Calculated properties

When Hf2PSe (space group R3m) is calculated with r²SCAN, the nearest neighbours (Hf–P) is 2.53 Å and the nearest neighbours (Hf–Se) is 2.78 Å.

We ran r2SCAN+rVV10 on C12H16Cl2N2Si (space group P-1) and found that its nearest neighbours (H–C) is 1.08 Å, its nearest neighbours (N–C) is 1.34 Å, its nearest neighbours (C–C) is 1.38 Å, its nearest neighbours (H–Si) is 1.48 Å and its nearest neighbours (Si–Cl) is 2.30 Å.

When In$_2$Te$_3$ (space group C2/m) is calculated with r2SCAN+rVV10, the nearest neighbours (In–Te) is 2.87 Å.

When LaTi2Ni2 (space group I4/mmm) is calculated with r²SCAN, the nearest neighbours (Ti–Ni) is 2.48 Å and the nearest neighbours (La–Ni) is 3.27 Å.

We ran r2SCAN+rVV10 on Sr5Al2Bi6 (space group Pbam) and found that its nearest neighbours (Al–Bi) is 2.78 Å and its nearest neighbours (Sr–Bi) is 3.33 Å.

We ran r²SCAN on TiW (space group I4/mmm) and found that its nearest neighbours (Ti–W) is 2.70 Å and its nearest neighbours (W–W) is 2.73 Å.

When B$_2$P$_2$N$_2$Br$_4$Cl$_6$ (space group Cmce) is calculated with r2SCAN+rVV10, the nearest neighbours (B–N) is 1.54 Å, the nearest neighbours (P–N) is 1.56 Å, the nearest neighbours (P–Cl) is 1.97 Å and the nearest neighbours (B–Br) is 2.02 Å.

When Cs$_2$Na$_3$Cl$_5$ (space group Immm) is calculated with r2SCAN+rVV10, the nearest neighbours (Na–Cl) is 2.68 Å and the nearest neighbours (Cs–Cl) is 3.52 Å.